Simulation summary

crystal & symmetry & method & CIELAB lightness & a* & b* (CIELAB color) & chroma in the CIE L*a*b* colour space \\
\hline
MgRuIn4 & I4/mcm & DFT-r2SCAN & 77 & -2 & -1 & 2 \\
tetragonal Ni$_4$Rh$_5$ & I4/mmm, No. 139 & DFT-r2SCAN & 89 & 0.00 & 2 & 2 \\
tetragonal Pt$_6$SnBi & P4/mmm, No. 123 & DFT-r2SCAN & 81 & 0.00 & -1 & 1 \\
cubic Sc$_2$OsPt & Fm-3m, No. 225 & DFT-r2SCAN & 75 & 9 & 11 & 14 \\
orthorhombic BiSc$_2$MoO$_8$ & Cmmm, No. 65 & DFT-r2SCAN & 52 & -4 & -3 & 5 \\
La3Ni2Sn7 & Cmmm & DFT-r2SCAN & 79 & 0.00 & 1 & 1 \\
EuGa2Al2 & I4/mmm & DFT-r2SCAN & 79 & -2 & -4 & 5 \\
tetragonal TiMn$_2$Ga$_4$ & I4/mmm, No. 139 & DFT-r2SCAN & 76 & -1 & 2 & 2 \\
Ba4Al3Ge5 & P-6m2 & DFT-r2SCAN & 70 & -3 & 2 & 4 \\
monoclinic SrRh$_3$P$_3$ & C2/m, No. 12 & DFT-r2SCAN & 76 & 1 & 3 & 3 \\
Ni3AlSi & C2/m & DFT-r2SCAN & 73 & 5 & 3 & 6 \\
tetragonal CaLa$_2$YIr & P4/mmm, No. 123 & DFT-r2SCAN & 78 & -1 & 6 & 6 \\
rhombohedral La$_8$Te$_4$SeS$_3$ & R-3m, No. 166 & r²SCAN+rVV10 & 50 & 18 & 0.00 & 18 \\
hexagonal ScZr$_3$ & P6$_3$/mmc, No. 194 & DFT-r2SCAN & 83 & -2 & 2 & 3 \\
quaternary Heusler MnFeCoGe & - & DFT-r2SCAN & 74 & 0.00 & -9 & 9 \\
hexagonal HfNi$_2$Zn$_3$ & P6/mmm, No. 191 & DFT-r2SCAN & 76 & 1 & 2 & 2 \\
tetragonal LaNi$_2$BiAs & P4/nmm, No. 129 & DFT-r2SCAN & 74 & -1 & 6 & 6 \\
infinite-layer NdNiO$_2$ & - & r²SCAN+U & 50 & -3 & -6 & 7 \\
monoclinic Th$_2$BeSiC & P2$_1$/m, No. 11 & DFT-r2SCAN & 72 & 2 & 4 & 4 \\
tetragonal YTiAsO & P4/nmm, No. 129 & DFT-r2SCAN & 59 & -1 & -8 & 8 \\
Ti3MoC4 & R-3m & DFT-r2SCAN & 72 & 2 & -4 & 5 \\
tetragonal SrCuBiSb & P4/nmm, No. 129 & r²SCAN+rVV10 & 71 & 13 & 20 & 24 \\
orthorhombic YIrAl & Pbcm, No. 57 & DFT-r2SCAN & 77 & -1 & 4 & 4 \\
tetragonal Sc$_2$TiPd$_9$ & P4/mmm, No. 123 & DFT-r2SCAN & 80 & 3 & -4 & 5 \\